Simulation summary

We ran PBEsol ΔSCF on r2SCAN+rVV10 geometries on a C atom (in C3H12HfN3; bonded to 3 H and N) of the adsorbed product of the step N-Hf(NH2)(NEtMe)2* + NH3 → N-Hf(NH2)2(NEtMe)* + HNEtMe (earlier: Hf(NEtMe)4 binds at N-H and loses NEtMe as HNEtMe, then NH3 replaces the grafted group's NEtMe with NH2, releasing HNEtMe) on β-Si3N4(0001) with 6.0 NH2 and 6.0 NH per nm² (coverage 0.67 per nm²) (remark: its lab check passed, but had no case like this; the product may have lower forms) and found that its BE(C 1s) relative to E<sub>vac</sub> of the surface prior to adsorption (single-line experimental calibration) is 289.45 eV. When a C atom (in a molecule with no bond to the surface; bonded to N and 2 C; C-N 1.37 Å, C-C 1.40 to 1.41 Å) of intact adsorbed benzotriazole on amorphous SiO2 with 4.1 OH per nm² (coverage 0.69 per nm²) is calculated with r2SCAN ΔSCF on r2SCAN+rVV10 geometries (remark: its lab check passed, but had no case like this; one small patch, and a learned potential made the glass; the surface is metastable, as it has a lower form), the BE(C 1s) relative to E<sub>vac</sub> of the surface prior to adsorption (single-line experimental calibration) is 291.14 eV. When a C atom (bonded to 3 H and Ga; C-Ga 2.03 Å) of intact adsorbed GaMe3 on Ru(0001), with a quarter layer of O in hcp hollows (2×2) (coverage 0.99 per nm²) is calculated with PBEsol ΔSCF on r2SCAN+rVV10 geometries (remark: its lab check passed, but had no case like this; at best metastable, as a reacted form is lower), the C 1s core-level binding energy relative to E<sub>F</sub> (calibrated against one experimental peak) is 282.85 eV. When a C atom (in C2H6Si; bonded to 3 H and Si; one of 2 alike) of the adsorbed product of the step SiMe3* → SiMe2* + Me* (earlier: SiMe3(NMe2) dissociates at its bond to NMe2) on bare Cu(111) surface (surface concentration Γ = 1.14 nm⁻²) is calculated with r2SCAN ΔSCF on r2SCAN+rVV10 geometries (remark: its lab check passed, but had no case like this; the product may have lower forms), the C 1s core-level binding energy relative to E<sub>F</sub> (calibrated against one experimental peak) is 283.91 eV. We ran PBEsol ΔSCF on r2SCAN+rVV10 geometries on a C atom (in C4H9S; bonded to 3 H and C) of reacted BuSH (split into C4H9S (on Rh) and H (on Rh)) on bare Rh(111) (coverage 1.01 per nm²) (remark: its lab check passed, but had no case like this; other products may be lower) and found that its C 1s core-level binding energy relative to E<sub>F</sub> (calibrated against one experimental peak) is 284.34 eV. We ran PBEsol ΔSCF on r2SCAN+rVV10 geometries on a C atom (bonded to 3 H and N; one of 8 alike) of intact adsorbed Sn(NMe2)4 on CoSi<sub>2</sub>(111) (bare, Si-Co-Si termination) (surface concentration Γ = 0.91 nm⁻²) (remark: its lab check passed, but had no case like this; partly dissociated, with a bond stretched by over 18%; at best metastable, as a reacted form is lower) and found that its C 1s core-level binding energy relative to E<sub>F</sub> (calibrated against one experimental peak) is 285.34 eV. When a C atom (bonded to 3 H and Si; one of 3 alike) of intact adsorbed SiMe3(OEt) on amorphous Al2O3 with 7.2 OH per nm² (coverage 0.90 per nm²) is calculated with r2SCAN ΔSCF on r2SCAN+rVV10 geometries (remark: its lab check passed, but had no case like this; one small patch, and a learned potential made the glass; the surface is metastable, as it has a lower form), the BE(C 1s) relative to E<sub>vac</sub> of the surface prior to adsorption (single-line experimental calibration) is 289.80 eV. When a C atom (bonded to 2 H, N and C; one of 6 alike) of gaseous tris(diethylamido)aluminium (Al(NEt2)3) (free molecule) is calculated with HSE06 ΔSCF on r2SCAN+rVV10 geometries (remark: its lab check passed, but lacked some of these elements), the C 1s binding energy (referenced to the vacuum level, calibrated to one measured line) is 290.88 eV and the ΔE<sub>B</sub>(C 1s) relative to C bound to 4 H in CH<sub>4</sub>(g) is 0.04 eV. When a C atom (in C13H17Hf; bonded to 3 H and Hf) of the adsorbed product of the step O-H* + Hf(MeCp)2Me(OMe) → O-Hf(MeCp)2Me* + MeOH on hydroxylated monoclinic HfO2(-111), with 2.3 terminal OH and 2.3 bridging OH per nm² (coverage 0.76 per nm²) is calculated with PBEsol ΔSCF on r2SCAN+rVV10 geometries (remark: its lab check passed, but had no case like this; the product may have lower forms), the BE(C 1s) relative to E<sub>vac</sub> of the surface prior to adsorption (single-line experimental calibration) is 288.13 eV. When a C atom (in C6H15InN; bonded to 2 H and 2 C) of reacted (3-dimethylaminopropyl)dimethylindium (split into C6H15InN (on O) and CH3 (on In)) on bare amorphous InGaZnO4 (coverage 0.86 per nm²) is calculated with r2SCAN ΔSCF on r2SCAN+rVV10 geometries (remark: its lab check passed, but had no case like this; one small patch, and a learned potential made the glass; other products may be lower), the BE(C 1s) relative to E<sub>vac</sub> of the surface prior to adsorption (single-line experimental calibration) is 290.81 eV. When a C atom (in C3H8N; bonded to 2 H, N and C) of the adsorbed product of the step Hf(NEtMe)4 → Hf(NEtMe)3* + NEtMe* on clean wurtzite ZnO(10-10) (surface concentration Γ = 0.75 nm⁻²) is calculated with HSE06 ΔSCF on r2SCAN+rVV10 geometries (remark: its lab check passed, but had no case like this; the product may have lower forms), the BE(C 1s) relative to E<sub>vac</sub> of the surface prior to adsorption (single-line experimental calibration) is 290.16 eV. When a C atom (bonded to 2 H, C and S) of intact adsorbed BuSH on bare Ir(111) surface (surface concentration Γ = 0.98 nm⁻²) is calculated with PBEsol ΔSCF on r2SCAN+rVV10 geometries (remark: its lab check passed, but had no case like this), the C 1s core-level binding energy relative to E<sub>F</sub> (calibrated against one experimental peak) is 284.77 eV. When a C atom (in C2H5; bonded to 3 H and C, and to W of the surface) of reacted GaEt3 (split into C4H10Ga (on W) and C2H5 (on W)) on bare W(110) surface (surface concentration Γ = 0.88 nm⁻²) is calculated with r2SCAN ΔSCF on r2SCAN+rVV10 geometries (remark: its lab check passed, but had no case like this; other products may be lower), the C 1s core-level binding energy relative to E<sub>F</sub> (calibrated against one experimental peak) is 285.30 eV. When a C atom (bonded to 2 H, O and C) of intact adsorbed BuOH on bare Mo(110) (coverage 0.89 per nm²) is calculated with RPBE ΔSCF on r2SCAN+rVV10 geometries (remark: its lab check passed, but had no case like this), the C 1s core-level binding energy relative to E<sub>F</sub> (calibrated against one experimental peak) is 286.71 eV. We ran PBEsol ΔSCF on r2SCAN+rVV10 geometries on a C atom (in C6H6N; bonded to N and 2 C) of the adsorbed product of the step OH* + aniline → NHPh* + H2O on bixbyite (Ia-3) In<sub>2</sub>O<sub>3</sub> with a hydroxylated (111) face carrying bridging OH at an areal density of 3.4 nm⁻² (surface concentration Γ = 0.56 nm⁻²) (remark: the product may have lower forms) and found that its BE(C 1s) relative to E<sub>vac</sub> of the surface prior to adsorption (single-line experimental calibration) is 289.98 eV. When a C atom (in CH3; bonded to 3 H, and to Si of the surface) of reacted AlMe2(OiPr) (split into C4H10AlClO (with Cl from the slab, with no bond to the surface) and CH3 (on Si)) on (2×1)-reconstructed Si(100) surface with each dimer atom capped by one Cl (surface concentration Γ = 0.85 nm⁻²) is calculated with r2SCAN ΔSCF on r2SCAN+rVV10 geometries (remark: its lab check passed, but had no case like this; other products may be lower), the BE(C 1s) relative to E<sub>vac</sub> of the surface prior to adsorption (single-line experimental calibration) is 289.33 eV.